PBE gives ordered GaAs₀.₂Sb₀.₈ (space group Imm2, #44) a heat of formation of -0.19 eV atom⁻¹.
HSE06 predicts that the (110) surface plane of ordered Sn₀.₅Ge₀.₅Te (space group P4/mmm, #123) (thickness t = 12.2 Å) has a theoretical minimum direct band gap of 0.847 eV.
LDA predicts that the (110) surface plane of B2 CoAl (space group Pm3̄m, #221) (thickness t = 3.9 Å) has an average nearest-neighbor distance ⟨d_NN⟩ of 2.427 Å, a film thickness measured between the outermost atomic centers of 2.289 Å and a minimum atomic pair distance r_min of 2.427 Å.
PBEsol predicts that the (110) surface plane of EuB₆ (space group Pm3̄m, #221) (thickness t = 8.8 Å) has a surface energy per unit area of 3.15 J m-2.
HSE06@PBE gives the (001) surface plane of SnS₂ (space group Fd3̄m, #227) (thickness t = 5.2 Å) a theoretical minimum direct band gap of 2.302 eV. In experiments on bulk SnS2 (CdI2 type, P-3m1), the smallest direct gap is 2.88 eV (single crystal, forbidden direct transitions, optical absorption).
RPBE predicts that Sr2HfTiO6 (space group I4/m) (remark: doubtful: it includes the strain energy of another functional's geometry) has a heat of formation of -3.06 eV atom⁻¹.
MACE-MPA-0 (machine-learned potential) gives LaFePtSi₂ (space group I4̄m2, #119) a bulk modulus of 112 GPa.
PBEsol gives the (112̄0) surface plane of wurtzite ZnS (space group P6₃mc, #186) (thickness t = 5.7 Å) a valence band maximum below the vacuum level of 6.22 eV. As measured, ZnS (phase not stated) has an ionisation energy of 7.6 eV.